Computed values

PBEsol on r2SCAN geometries gives a primary knock-on molybdenum atom in MoS$_2$ (2H polytype, 6-fold S-coordinated, 150-atom supercell at 0 K, r2SCAN+rVV10 lattice constants, recoil ~3° off a bond axis, pointing away from that neighbour, 42° from the nearest bond direction, 47° from the c axis, impact parameter 1.3 Å to the S atom 3.8 Å ahead, single trajectory at a 27.1 eV recoil) (remark: not checked against measurements) a max. PE over trajectory frames (perfect lattice taken as zero) of 19.12 eV.
r2SCAN molecular dynamics predicts that a primary knock-on nitrogen atom in GaN in P6$_3$mc, hexagonal (hexagonal wurtzite lattice, struck atom bound to 4 gallium atoms, cell of 192 atoms at 0 K, a single 17.2 eV recoil in the [-1 0.57 0.43 0.55] direction, 33° from heading straight for a bonded atom, initial line of flight missing the gallium atom 1.6 Å ahead by 1.1 Å) has a PE at 293.11 fs, referenced to the perfect lattice of 12.19 eV and a PE at 440.48 fs, referenced to the perfect lattice of 11.33 eV.